* PdV (Pnma, no. 62): SevenNet-l3i5 (machine-learned potential) (remark: without LO-TO splitting) top zone-centre optical mode 243 1/cm
* SrYMg4Pt2 (Pm): GGA-PBEsol D(E) averaged from about 0.4 eV below to about 0.4 eV above EF 0.548 states/eV per atom
* IrNi2Ru4 (P3m1, no. 156), platinum on the ruthenium site (site 5 of 8), with 4.17% platinum: r²SCAN D(E) averaged from about 0.4 eV below to about 0.4 eV above EF 1.097 states/eV per atom
* MAX-phase CGaV2: MS1 calculated band gap 0.0 eV
* NbPt7 (Fmmm): PET-MAD-S 1.6 (machine-learned potential) average volume per atom 16 A^3/atom
* TiCuSb (I4/mmm), (001) surface, 13.4 Å film: r²SCAN surface energy per unit area 0.8 J m⁻²
* ordered LaHf0.5Zr0.5Pt(001) slab (Ibam, no. 72), d_slab = 9.3 Å: HISS calculated band gap 0.0 eV
* As4BeSn2Zn (I-42m, no. 121): HSEsol calculated band gap 0.7 eV